| Crystal | Symmetry | System | Theory | Remark | Result |
|---|---|---|---|---|---|
| gas-phase electron-impact dissociative ionization e + RuOCl3 → RuOCl2⁺ + Cl + 2e | - | - | CCSD(T)//ωB97X-D3(BJ) | not checked against measurements; some of this molecule's thresholds have a large triples correction | reaction threshold energy from thermochemistry at 0 K 11.99 eV |
| gas-phase reaction SiF3(NEt2) → SiF3(NHEt) + C2H4 | - | - | ωB97M(2)//PBE0-D3(BJ) | not checked against measurements | enthalpy of activation at 298 K (one step) 312.5 kJ/mol |
| H2O impurity (one molecule, intact or as two OH) in amorphous 3:1:1 In-Ga-Zn oxide | - | at a site beside a void where it rests at charge 0 as two hydroxyls, with O bonded to Ga at 1.89 Å, In at 2.23 Å, and O bonded to Ga at 1.97 Å, In at 2.23 Å | r2SCAN | a learned potential made the glass; not checked against measurements, and a related check on crystals missed; one site in one model | energy difference ΔE (two hydroxyls minus intact molecule) -0.19 eV |
| selenium-doped InP (F-43m) with a dopant concentration of 7.3×10²⁰ atoms/cm³ (3.7% of the phosphorus replaced) | - | ordered neutral dopants, r2SCAN+rVV10 lattice parameters of the pristine host, spin-orbit coupling neglected | LAK on r2SCAN geometries | not checked against measurements; the sampled k-points may miss some valleys | Fermi level relative to the conduction band minimum of the undoped host at the same electron concentration with a jellium background 0.838 eV |
| a-InGaZnO4 at a low density of 4.75 g/cm³ | - | O atom (bonded to 3 In and 1 Zn; 3.35 Å from the defect) at an O vacancy (charge +2; the missing O was bonded to 2 In and 1 Zn; nearest metals In at 2.2 Å, Zn at 2.3 Å, In at 2.4 Å, Ga at 3.2 Å and In at 3.5 Å) | HSE06 on r2SCAN geometries | such values missed their lab check; a learned potential made the glass; includes a lasting rearrangement of the glass | ¹⁷O quadrupole coupling constant (C_Q) -2.50 MHz |
| gas-phase negative ion formation via e⁻ + TiCl3(NC4H8) → TiCl2(NC4H8) + Cl⁻ | - | ligand: pyrrolidino | ωB97M-V//ωB97X-D3(BJ) | not checked against measurements | reaction threshold energy from thermochemistry at 0 K 0.40 eV |
| O vacancy near the interface of SiO2 on Si0.75Ge0.25(001) strained to Si | - | 0.9 Å into the Si0.75Ge0.25 from interface 1, total charge 0, reaction: Si-Si + H2 → Si-H + H-Si | HISS | one path at one site in one model; not checked against measurements | ETS relative to neutral site + H2(g) 1.70 eV; energy of the reaction-path end point relative to the neutral site and H2 at infinite separation -0.62 eV |
| monoclinic HfO2 | #14 | Au at the Hf position, most stable configuration of each charge state | HSE06 | not checked against measurements | charge-state +1 relaxation volume, Fermi level pinned to the valence band edge 0.2 Å3; relaxation volume ΔV_rel of the +1 charge state, Fermi energy at the conduction band edge 0.3 Å3; rate of change of the formation energy with equibiaxial tensile strain in (001), charge +1, Fermi level at the top of the valence band 106 meV/%; first derivative of the defect formation energy with respect to tensile strain, [100] uniaxial stress, q = +1, Fermi level pinned at the top of the valence band 23 meV/% |
| CHCHCHC(CH)CHC on the (111) surface of rhodium precovered with 3.0 iodine atoms per nm² | - | surface cell area 1.01 nm² | rev-vdW-DF2 | - | smallest bond length between C of the adsorbate and Rh of the surface 1.94 Å; longest carbon-carbon bond length in the adsorbate 1.49 Å |
| atomic nitrogen overlayer on the Si/Ti-terminated (131) surface of C54-phase TiSi2 (a < b < c setting) | - | surface cell area 1.11 nm² | rev-vdW-DF2 | the surface itself rearranges; lies above a mixture of thinner and denser layers in rev-vdW-DF2; may be far too high, as forms that rebuild the surface were set aside | work function of the adsorbate-covered surface at 15.4 per nm² 5.21 eV; Δq_Bader per adsorbate (mean, negative for electron gain) at 15.4 nm⁻² -2.04 e |
| amorphous In-Ga-Zn oxide (In:Ga:Zn = 1:4:1) | - | O atom (bonded to 1 In, 1 Ga and 2 Zn; 3.66 Å from the defect) at interstitial H (charge -1; as H on metal; nearest metals Ga at 1.5 Å, Zn at 1.7 Å, Ga at 2.9 Å, Ga at 3.3 Å and Ga at 3.4 Å) | LAK on r2SCAN geometries | such values missed their lab check; a learned potential made the glass; usually not the lowest form at this charge | ¹⁷O quadrupole coupling constant (C_Q) -2.88 MHz |
| clean Si-Co-Si trilayer-terminated CoSi2(111) | - | Cl atom (bonded to Mo) of intact adsorbed MoO2Cl2, coverage 0.91 × 10¹⁴ cm⁻² | PBEsol ΔSCF on r2SCAN+rVV10 geometries | its lab check passed, but had no case like this; partly dissociated, with a bond stretched by over 18% | chlorine 2p3/2 electron binding energy below the Fermi level after calibration against a single experimental peak 197.36 eV |
| hydroxylated α-quartz SiO2(0001) with 9.7 geminal silanols per nm² | - | etch step (*O)2Si(OH)2 + HF(g) + H2O(g) → (*O)SiF(OH)2 + *OH + H2O(g) (HF breaking the Si-O back bond, with H2O as the proton's relay), 1.44 nm² surface cell | HSE06-D3(BJ)//r2SCAN+rVV10 | r2SCAN+rVV10 missed its lab check on barriers; a better way to the gas may need less | highest overall barrier between any state and a later state, with the desorption step counted 1.60 eV |
| isolated He⁰–Sr⁰ atom pair | - | lowest state found, impact parameter b = 0, vs. Ecm | scalar-relativistic Hartree-Fock | not checked against measurements | minimum approach distance at an energy of 1000 eV 0.2493 Å; minimum approach distance at an energy of 3000 eV 0.1414 Å |
| a polycrystalline bcc Mo interconnect line with a 1 nm nonconducting liner | - | trench twice as deep as wide, 295 K, diffuse walls, grain length a third of the conductor's width | PBEsol + a Boltzmann-Landauer line model | not checked against measurements; some of the line model's inputs missed their lab checks; the grain boundaries' resistance may not be converged | resistance per unit length for a 12 nm wide trench 1570 Ω/μm |
| (2×2) phase of fcc-site O on Ir(111) at 1/4 ML coverage | - | Cl atom (bonded to Zr, and to Ir of the surface; one of 2 alike) of intact adsorbed ZrCl4, coverage 0.98 × 10¹⁴ cm⁻² | r2SCAN ΔSCF on r2SCAN+rVV10 geometries | its lab check passed, but had no case like this | chlorine 2p3/2 electron binding energy below the Fermi level after calibration against a single experimental peak 198.22 eV |